| Compound | Symmetry | Case | Theory | Remark | Result |
|---|---|---|---|---|---|
| ZrO2 + 12.5 at.% Bi (cation basis), orthorhombic Pbca, antipolar, with 3.12% of O sites empty to balance the dopant charge | - | fully relaxed Zr28Bi4O62 supercell, one special quasi-random structure | DFT (r2SCAN) | not checked against measurements | pseudocubic lattice parameter, shortest axis 5.099 Å; second-longest pseudocubic lattice parameter 5.171 Å; longest pseudocubic lattice constant 5.309 Å |
| an O vacancy holding one H in amorphous Ga-Zn oxide (Ga:Zn = 5:1) | - | charge -1, with H bonded to Ga at 1.62 Å, Ga at 1.79 Å, and 2.54 Å from the nearest O | DFT (r2SCAN) | a learned potential made the glass; this method's wavenumbers just missed their lab check | frequency of the highest harmonic H mode 1737 cm^-1; net Bader charge of H -0.45 e |
| the reaction CCHC(C)CHC* → CCHCCHC* + C* on Ru(10-11) | - | - | rev-vdW-DF2 | not checked against measurements | Δ_rE for separately adsorbed species -0.12 eV |
| Co | P63/mmc | Si randomly substituted for Co, concentration of 6.2 per 100 lattice sites, magnetic moments initialized parallel | LDA on PBEsol geometries | - | N(E_F) 0.90 states/(eV atom) |
| one Rh atom on free-standing graphene with a single C vacancy, at 6% biaxial tension | - | at the transition state for passing through | r2SCAN+rVV10 | - | out-of-plane distance from the centre plane of the sheet 0.00 Å; q_Bader(Rh) 0.37 e; distance of closest approach between Rh and C atoms 1.84 Å; deformation energy of the sheet 0.27 eV |
| gaseous SiMe2(OtBu)⁻ | - | singlet, anion of: (tert-butoxo)dimethylsilicon | ωB97X-D3(BJ) | - | center-to-ligand d_min(Si–C) 1.935 Å; longest Si–C distance from the central atom to a ligand 1.946 Å; R_Si–O 1.765 Å; angle between two Si–C bonds 97 °; smallest angle between Si–C and Si–O bonds at the same Si atom 95 °; max. bond angle C-Si-O 99 ° |
| non-crystalline In–Ga–Zn oxide with [In]:[Ga]:[Zn] = 1:3:2 | - | O atom (bonded to 1 In and 2 Ga; 3.15 Å from the defect) at an O vacancy holding two H (charge +2; as one H on metal and a hydroxyl; the missing O was bonded to 2 In and 1 Ga; nearest metals Ga at 1.9 Å, In at 2.1 Å, In at 2.2 Å, Ga at 3.2 Å and Ga at 3.2 Å) | LAK on r2SCAN geometries | such values missed their lab check; a learned potential made the glass | ¹⁷O NMR quadrupolar coupling parameter C_Q 5.18 MHz |
| hydroxylated monoclinic ZrO2(-111), with 4.5 bridging OH per nm² | - | reaction Mo(CO)6 → Mo(CO)5* + CO, 1.33 nm² cell, gas at 10 Pa | transition-state theory on r2SCAN+rVV10 | this method missed its lab check on sticking probabilities | log10 of the net rate per site in s⁻¹ at 150 °C, ignoring competing reactions -5.0; log10 of the net rate per site in s⁻¹ at 250 °C, ignoring competing reactions -4.2; log10 of the net rate per site in s⁻¹ at 350 °C, ignoring competing reactions -3.6; log10 of the net rate per site in s⁻¹ at 450 °C, ignoring competing reactions -3.1 |
| amorphous InGaZnO4 | - | O atom (neighbours Zn at 1.86 Å (which has 3 O), Ga at 1.87 Å (4 O), Ga at 1.91 Å (4 O); 2.46 Å from the defect) at an O vacancy (charge 0; the missing O was bonded to 2 Ga and 2 Zn; nearest metals Ga at 1.4 Å, Zn at 1.6 Å, Zn at 2.3 Å, Ga at 2.4 Å and Zn at 3.5 Å), 1 eV line broadening, absolute energy scale set by the measured peak of ZnO | r2SCAN with half a core hole | not checked against measurements; a learned potential made the glass | O K-edge σ_abs at peak 1 of 3 1.16 Mb; σ_peak (O K-edge, 2nd of 3 peaks) 0.77 Mb; O K-edge XAS peak height (absolute cross section, 3rd of 3 peaks) 0.53 Mb |
| CO adsorbed on freestanding monolayer h-BN | - | non-dissociative adsorption, θ = 0.74 nm⁻² | r2SCAN+rVV10 | not checked against measurements | adsorption energy (negative if bound) -0.12 eV |
| Si3Ge (space group P-4m2) in which B replaces 2.08% of the Si atoms (7.5×10²⁰ cm⁻³) | - | ordered alloy, periodic array of neutral dopants, site beside 4 Si, at the undoped r2SCAN lattice, site symmetry -42m, no spin-orbit coupling | TASK on r2SCAN geometries | the same calculation in HSE06 missed its lab check; another form is close in energy, and other methods may prefer it | theoretical bandgap shift upon doping, measured between the host-like band edges -0.055 eV |
| surface-fluorinated bixbyite In2O3(111) (3.4 × 10¹⁴ bridging F/cm²) after HF uptake of 0.6 × 10¹⁴ cm⁻² | - | cell area 1.78 nm² | r2SCAN+rVV10 | - | surface-modification-induced change in vacuum level relative to the electrostatic potential at the slab center -0.16 eV |
| NaCl-type AlN with 16.7% Mg and 16.7% Si substitution on the cation sublattice | - | fully relaxed Al32Mg8Si8N48 supercell, one special quasi-random structure | r2SCAN+rVV10 | - | mean atomic charge of Al from Bader analysis 2.54 e; mean atomic charge of Si from Bader analysis 3.14 e; mean atomic charge of Mg from Bader analysis 1.71 e; mean atomic charge of N from Bader analysis -2.50 e |
| α-quartz SiO2 | P3221 | B on Si's site next to N on O's site, charge -1, spin 1/2, about C1 symmetry, nucleus: O with 2 Si at 1.60 to 1.63 Å, 2.73 Å from the atom with the most spin, the lower in isotropic coupling's size of 2 such | r2SCAN on HSE06 geometries | - | e²qQ/h for ¹⁷O -5.27 MHz; local spin population from Voronoi analysis 0.005 electrons |
| the gas-phase dissociative electron attachment e⁻ + InH2Et → InH2 + C2H5⁻ | - | - | B2GP-PLYP-D3(BJ)//ωB97X-D3(BJ) | not checked against measurements | reaction threshold energy from thermochemistry at 0 K 2.82 eV |
| a free-standing (001) film of 12 cation layers cut from polar orthorhombic (Pca21) HfO2 | - | polar axis c, with 1 × (OH⁻ added on the positive face and H⁺ added on the negative face) per 26 Å² cell | LDA on r2SCAN+rVV10 geometries | not checked against measurements; sensitive to the arrangement of H | vacuum level offset ΔE_vac (positive polar face minus negative polar face) 0.54 eV |
| Σ25 (534)[11-2] symmetric tilt grain boundary in fcc Cu | - | - | PBEsol + Landauer transport | the same calculation in r2SCAN missed its lab check | specific resistance 0.222 fΩ m²; mean electron reflectance 19.9 %; Landauer–Büttiker conductance per unit area 0.8980 ×10¹⁵ S/m² |
| reaction RuCp2* → Ru(cyclo[CCHCHCHCH])(Cp)* + H* on Al-terminated RuAl(100) precovered with 5.0 C2H5 per nm² | - | A = 1.61 nm² | harmonic transition-state theory on RPBE//rev-vdW-DF2 | may be too fast, as any rise to the separated fragments isn't counted | decadic logarithm of the reactive sticking coefficient at 300 °C in the absence of blocking by the layer -36.7 |
| Al(C2H5)3 on the Al/Ni-terminated (110) surface of NiAl at an initial CO coverage of 4.3 nm⁻² | - | A = 0.94 nm² | rev-vdW-DF2 | this method missed its lab check on clean surfaces; it may split as it lands | adsorption energy E_ads (negative = bound) -1.18 eV; change in adsorption energy relative to the clean surface (positive = weaker binding) 0.02 eV |
| the reaction AlO* → Al* + O* on Mo(321) | - | - | RPBE//rev-vdW-DF2 | - | intrinsic activation energy of the surface step, from the adsorbed reactant 0.87 eV |
| elementary reaction SiH4* → SiH3* + H* on Si-terminated MoSi2(112) (tetragonal phase) at a preadsorbed Si coverage of 16.9 nm⁻² | - | A = 1.24 nm² | optB88-vdW//rev-vdW-DF2 | the same calculation in rev-vdW-DF2 missed its lab check on clean surfaces' barriers; the layer has a lower arrangement that the search missed; the surface itself rearranges; counts from the reactant's rearranged layer; it binds differently on the clean surface | E_TS(covered) − E_TS(clean), both relative to the gas phase -0.22 eV |
| MoP | P-6m2 | slip on (01-10) with slip vector [0001] | DFT (r2SCAN) | - | modulus of the Burgers vector for this slip 3.181 Å |
| 180° DW on (21-30) in wurtzite-type CuI | - | stepped IDB* (a kink each 2½ cells), propagating through movement of those kinks, under +3% c-plane biaxial strain | DFT-PBEsol | not checked against measurements | domain-wall energy 44 mJ/m²; Peierls energy barrier for one-step translation of the whole domain wall 41.3 mJ/m²; polarization change from one side of the DW to the other 50.2 μC cm⁻² |
| antiparallel bilayer of PtSe2 on GaSe sliding from AbbA BaC to AbbA CbA stacking | - | stacking notation starts at the bottom, capitals mark anions, common in-plane lattice imposed on the layers | optB86b-vdW | not checked against measurements | lattice parameter a 3.741 Å; change in the potential step ΔV = V(vacuum above) − V(vacuum below) -91.6 mV; switchable 2D polarization (half the absolute change in out-of-plane dipole moment per unit area) 0.405 pC/m |
| gaseous TaH(OiPr)2 | - | name: hydridodiisopropoxotantalum | ωB97M-V//ωB97X-D3(BJ) | not checked against measurements; a ground state's spin is unsure | AEA 0.23 eV |
| EtI adsorbed on hydroxylated α-Al2O3(0001), with 15.3 bridging OH per nm² | - | coverage 0.73 per nm², intact | r2SCAN+rVV10 | - | adsorbate net charge from Bader analysis 0.02 e; vacuum level shift upon adsorption 0.09 eV |
| α-MoTe2 | - | In(Mo) defect | hybrid DFT (HSE06) | - | distance between In and its nearest neighbor Te in the +1 charge state 2.84 Å; distance of the In atom from the lattice site, charge +1 0.30 Å; distance between In and its nearest neighbor Te in the 0 charge state 2.83 Å; distance of the In atom from the lattice site, charge 0 0.27 Å; distance between In and its nearest neighbor Te in the -1 charge state 2.86 Å; distance of the In atom from the lattice site, charge -1 0.10 Å |
| gaseous CI4 | - | name: tetraiodomethane | ωB97M-V//ωB97X-D3(BJ) | - | cation relaxation energy (E_rearranged − E_neutral geometry) -0.26 eV; energy change on structural relaxation of the anion after vertical electron attachment -0.53 eV |
| wurtzite-structure AlN containing 8.33 at.% zinc and 8.33 at.% hafnium relative to total cations | - | (0001) film, in-plane biaxial strain -1%, a single quasi-random Al40Zn4Hf4N48 configuration | DFT (r2SCAN) | not checked against measurements | ε_⊥(0) relative to c at fixed strain 8.43; low-frequency dielectric constant for E ∥ c, clamped cell 11.13 |
| elementary step CCHCHCHCHC* → CCHCHCHCC* + H* on O-covered Ir(111) with 5.8 preadsorbed O atoms per nm² | - | A = 1.03 nm² | optB88-vdW//rev-vdW-DF2 | not checked against measurements | Δ_rE for separately adsorbed species 0.47 eV |
| the gas-phase ion-pair formation e⁻ + AsF3 → AsF2⁺ + F⁻ + e⁻ | - | - | ωB97M-V//ωB97X-D3(BJ) | not checked against measurements | reaction threshold energy from thermochemistry at 0 K 10.64 eV |
| tetragonal rutile SnO2 | - | F(O)–V(Sn) pair, most stable geometry for each charge state | DFT (r2SCAN) | not checked against measurements | relaxation volume ΔV_rel of the -3 charge state, Fermi energy at the valence band edge 8.5 Å3; V_rel (q = -3, E_F = CBM) -17.3 Å3; strain derivative of the defect formation energy, dE_f/dε, for biaxial tension in the (001) plane, q = -3, E_F at the VBM -183 meV/%; ∂E_form/∂ε for [100] uniaxial loading with free lateral relaxation, tensile strain positive, charge -3, Fermi energy at the VBM -37 meV/% |